Calculated properties

r2SCAN gives Co4 Ge1 O8 in #216 (no spin) a calculated band gap of 1.28 eV.
r2SCAN+rVV10 predicts that CoAs in P63/mmc has a density of 8.33 g/cm³, an energy above competing phases of 37 meV/atom, a cohesive energy of 4.21 eV/atom and a states at Fermi level of 0.49 per eV per atom. Experiment gives CoAs (modderite, Pnma) a density of 8.28 g/cm³.
r2SCAN predicts that YNi4Cu8 in I4/mmm has a bulk modulus of 156 GPa.
r2SCAN gives Fe8 Ga1 in #148 a shear modulus of 75 GPa and a Young's modulus of 196 GPa.
r2SCAN predicts that Pd4S in P-421c has a volume of 14.9 Å³/atom.
r2SCAN with the coupling to phonons predicts that SrIr4B4 in P42/n has a Sommerfeld coefficient γ in r2SCAN of 19.49 mJ/(mol K²).
HSE06 gives O7 Tc1 Y3 in #38 a calculated least direct gap of 1.91 eV.
HSE06 predicts that KBi5S8 in C2/m has a magnetic moment of 0.00 μB/atom.
r2SCAN predicts that Ag8Se in Cmmm has a magnetic moment of 0.00 μB/atom.
PBEsol+DMFT at 600 K with a fixed double counting, paramagnetic gives C4 Ti4 W1 in #87 a paramagnet's gap by DMFT of 0.0 eV, a mass enhancement by DMFT of 1.07, an electronic heat capacity coefficient γ by DMFT, per formula unit of 8.8 mJ/(mol K²), a largest instantaneous local moment along one axis by DMFT of 1.52 μB and a paramagnet's largest lasting local moment along one axis by DMFT of 0.02 μB.
r2SCAN+U gives Ni7 O24 P6 in #2 a calculated band gap of 0.00 eV.
r2SCAN gives the (110) surface plane of chalcopyrite BeSiAs₂ in #122 an ionization potential of 5.45 eV.